Computed values

At the r2SCAN level, the (101̄1) Pt₂NiIn₄ surface (No. 166) (7.2 Å film) shows a γ_surf of 0.8 J/m².
According to r2SCAN+rVV10, the (110) Nb₂IrPd surface (No. 123) (4.0 Å film) has a γ_surf of 2.8 J/m².